r²SCAN predicts that orthorhombic ScZrF7 (scandium zirconium fluoride) (P2_12_12, orthorhombic) has a calculated density of 3.75 g cm⁻³, a formation energy with respect to competing phases of 21 meV/atom and an atomization energy per atom of 5.88 eV atom⁻¹.

r²SCAN gives orthorhombic intermetallic LaPtZn (Pnma, orthorhombic) a calculated density of 10.32 g cm⁻³, a formation energy with respect to competing phases of -29 meV/atom, an atomization energy per atom of 4.66 eV atom⁻¹ and an electronic density of states at the Fermi level N(EF) of 0.67 per eV per atom.

r²SCAN predicts that the (1 0 0) surface plane of orthorhombic TiIrGe (titanium iridium germanide) (Pnma, orthorhombic) has a vacuum work function of 3.55 eV.

Our DFT code (PBEsol) predicts that Si with 2 Al and 1 As added and 1 host atom(s) removed (charge state +2, configuration 171426) has an energy difference ΔE with respect to the starting configuration of -1.68 eV.

r²SCAN predicts that podlesnoite (BaCa2(CO3)2F2) has a ΔEf of -2.86 eV atom⁻¹.

Our DFT code (r2SCAN) predicts that GaAs incorporating 35% AlAs and 10^16.4 zinc atoms per cm³, grown at 675 °C with anion share 0.38 under a hydrogen pressure of 10^−1 bar and subsequently heat-treated at 400 °C has a log10 of the hole concentration in cm⁻³ of 16.39, an acceptor energy level of 0.0438 eV and a supersaturation in energy terms of -1.11 eV.

VASP (PBEsol) predicts that SnO:Li (N_Li = 10^19.6 cm⁻³, T_growth = 520 °C, anion share = 1) has a log10 of the hole concentration in cm⁻³ of 19.62, an acceptor energy level of 0.0606 eV, a log10 of the solid solubility limit in atoms/cm³ of 19.41 and a supersaturation in energy terms of 0.0471 eV.

the study of doping limits (r2SCAN+rVV10, against HSE06's band edges) gives monoclinic Ca3Be4Zn2As6 (calcium beryllium zinc arsenide) (C2/c, monoclinic) an n-type doping limit below the conduction band minimum of 0.18 eV and a p-type Fermi level limit above Ev of -1.15 eV.